[PET-MAD-S 1.6 (machine-learned potential)] GaAl2PAs2 (space group I-4m2): bulk modulus = 70 GPa
[PET-OMAD-S (machine-learned potential)] TaMoN (space group R3m): bulk modulus = 292 GPa
[PET-OMat-S (machine-learned potential)] ZrSi5N8 (space group R-3m): bulk modulus = 239 GPa
[MACE-MPA-0 (machine-learned potential)] Hf3TiSi4 (space group Cmmm): bulk modulus = 109 GPa